First-principles data

With r2SCAN+rVV10, we obtain for bis(ethylcyclopentadienyl)ruthenium adsorbed on a full inhibitor layer of methanesulfonic acid (bound by MeSO3H → CH3SO3* + ½ H2; 5.4 per nm²) on clean Cu(111) surface (1.48 nm² cell) (remark: not checked against measurements; the reference layer relaxed to a lower form) a molecular adsorption energy (negative if bound) of -0.66 eV.

With r2SCAN, we obtain for a substitutional vanadium dopant in α-Al (remark: the same calculation in PBEsol missed its lab check) an isotropic principal value of the elastic dipole (positive if it expands the crystal) of -1.7 eV.

Calculations on a free-standing (001) film of 6 cation layers cut from tetragonal (P42/nmc) ZrO2 (indexed on a 3.6 × 3.6 × 5.2 Å cell, 2×1 cell, bare) with r2SCAN+rVV10 (remark: this method missed its lab check) yield a change from the bulk in the spacing between cation layers 1 and 2 (counted from the surface, mean of both faces) of 1.7 %, a change from the bulk in the spacing between cation layers 2 and 3 (counted from the surface, mean of both faces) of 1.0 % and a change from the bulk in the spacing between cation layers 3 and 4 (counted from the surface, mean of both faces) of 0.7 %.

With B2GP-PLYP-D3(BJ)//ωB97X-D3(BJ), we obtain for the gas-phase dissociative ionization e⁻ + AlMe2(OMe) → AlMe2 + OCH3⁺ (rearranged) + 2 e⁻ (remark: not checked against measurements) a thermochemical threshold energy at 0 K of 12.18 eV.

Calculations on B on Si's site in Si2N2O (Cmc21) (in its lowest form at each charge) with DD-r2SCAN (remark: not checked against measurements) yield a relaxation volume (charge -1, Fermi level at the valence band top) of -6.5 Å³, a relaxation volume (charge -1, Fermi level at the conduction band bottom) of -16.7 Å³, a slope of the formation energy with tensile biaxial strain in the (001) plane (charge -1, Fermi level at the valence band top) of 99 meV/% and a slope of the formation energy with tensile strain under uniaxial stress along [100] (charge -1, Fermi level at the valence band top) of 24 meV/%.

With rev-vdW-DF2, we obtain for adsorbed SiF on the Si-terminated (112) surface of tetragonal WSi2 (1.24 nm² cell) (remark: the surface itself rearranges; lies above a mixture of thinner and denser layers in rev-vdW-DF2) a work function (3.2 per nm²) of 5.42 eV and a mean Bader charge per adsorbate (3.2 per nm²) of -0.02 e.

Calculations on interstitial N in zinc-blende InSb (F-43m) (with the pure elements as reservoirs) with rev-vdW-DF2 with HSE06 band edges (remark: an unsure finite-size correction; a lower state may be missing; not checked against measurements) yield a formation energy with Fermi level in mid gap of 2.66 eV and a most stable charge with Fermi level in mid gap of 1 e.

With RPBE ΔSCF on r2SCAN+rVV10 geometries, we obtain for a Ti atom (bonded to 4 Cl, and to O of the surface) of intact adsorbed TiCl4 on (111) surface of iridium with 25% of its fcc hollows occupied by oxygen in a 2×2 superstructure (coverage 0.98 per nm²) (remark: not checked against measurements; less sure for a transition metal in a compound) a core-level Ti 2p3/2 binding-energy shift (relative to Ti bonded to 4 Cl in gaseous TiCl4, after adding the adsorbate-free surface's work function) of -3.50 eV.

With r2SCAN, we obtain for H hopping between interstitial positions in Au (Fm-3m) (at the highest saddle for diffusion in three dimensions, H next to 4 Au) a shortest H-Au distance of 1.83 Å, a distance of H from the nearest ideal Au site of 1.74 Å and a length of H's hop of 0.93 Å.

Calculations on a C atom (in C4H12NSi; bonded to 3 H and N; one of 2 alike) of reacted SiMe3(NMe2) (split into C4H12NSi (on Ga and N) and CH3 (on Ga)) on bare GaN(10-10) (coverage 1.01 per nm²) with HSE06 ΔSCF on r2SCAN+rVV10 geometries (remark: its lab check passed, but had no case like this; other products may be lower) yield a core-level C 1s binding energy (from the vacuum level of the adsorbate-free surface, calibrated to one measured line) of 291.27 eV.

Calculations on an O atom (bonded to 4 In; 2.42 Å from the defect) at an O vacancy (charge 0; the missing O was bonded to 4 In; nearest metals In at 1.7 Å, In at 2.1 Å, In at 2.5 Å, In at 2.6 Å and Ga at 3.8 Å) in amorphous In-Ga mixed oxide with a molar In-to-Ga ratio of 1:1 with LAK on r2SCAN geometries (remark: such values missed their lab check; a learned potential made the glass; includes a lasting rearrangement of the glass; the sign means little, as η is near 1) yield a quadrupole coupling C_Q of ¹⁷O of -2.31 MHz.

Calculations on La on Ge's site in zinc-blende GeSi (F-43m) with DD-RSH-CAM (remark: not converged with the cell's size; a charge may not be stable; this method missed its lab check on levels) yield a zero phonon line (electron capture at charge 0) of 0.61 eV, a relaxation energy (electron capture at charge 0) of 0.19 eV, a mean phonon energy (electron capture at charge 0) of 23 meV, a lower bound on the Huang Rhys factor (electron capture at charge 0) of 8.3, a classical barrier to nonradiative capture (electron capture at charge 0) of 0.23 eV and an emission peak if radiative (electron capture at charge 0) of 0.42 eV.

Calculations on the reaction Hf(MeCp)2Me(OMe) → C14H19HfO* + H* (by C-H scission, with the H going to the surface's N; Hf(MeCp)2Me(OMe) = methoxo(methyl)bis(methylcyclopentadienyl)hafnium) on bare TiN(100) (1.16 nm² cell) with rev-vdW-DF2//r2SCAN+rVV10 (remark: not checked against measurements) yield a reaction energy (from the separated reactants to the adsorbed products) of -0.15 eV.

Calculations on the reaction OH* + HexSH → C6H13S* + H2O (HexSH = hexanethiol) on OH-terminated amorphous SiO2 (4.1 OH nm⁻²) (1.45 nm² cell) with r2SCAN+rVV10 (remark: not checked against measurements; one patch of a glass that a learned potential made; the slab has a lower form) yield a reaction energy (from the separated reactants to the adsorbed products) of -0.04 eV, a reaction energy (from the separated reactants to the separated products) of 0.34 eV, a reaction energy (from the separated reactants to the separated products, with the surface annealed) of 0.23 eV and a desorption energy of the gaseous product of 0.38 eV.

With RPBE on r2SCAN+rVV10 geometries, we obtain for one Y atom on free-standing monolayer 1H-MoS2 with O substituting both S atoms of one column (remark: not checked against measurements) a barrier to pass through the sheet from where it lands of 4.42 eV.

With PBEsol, we obtain for a single Cu adatom on Mo(110) with Zr in a quarter of its top layer (remark: the same calculation in r2SCAN+rVV10 missed its lab check on metal adatoms; the added element's arrangement is assumed) an adsorption energy from the free atom (negative if bound) of -3.891 eV.